formula & space group & theory & electronic contribution to the dielectric constant from r2SCAN \\
\hline
ZnIn4As4Te & I-4 & DFT (r2SCAN) & 12.27 \\
chalcopyrite CuBSe2 & - & DFT (r2SCAN) & 8.83 \\
SnAl2CdAs4 & I-4 & DFT (r2SCAN) & 10.59 \\
VBeLiO4 & I-4 & DFT (r2SCAN) & 3.35 \\
Sc2SiO5 & P21/c & DFT (r2SCAN) & 3.79 \\
Ga4CuAs3S2 & I-4m2 & DFT (r2SCAN) & 10.44 \\
MgHg2CdS4 & I-42m & DFT (r2SCAN) & 6.24 \\
PbO & Pnma & DFT (r2SCAN) & 5.97 \\
ordered Ba0.5Sr0.5Ag2SiS4 & P222 & DFT (r2SCAN) & 5.79 \\
In7AlAs8 & F-43m & DFT (r2SCAN) & 11.98 \\
CuAu-I Ga0.5Al0.5As & - & DFT (r2SCAN) & 9.74 \\
alacranite (As8S9) & P2/c & DFT (r2SCAN) & 5.88 \\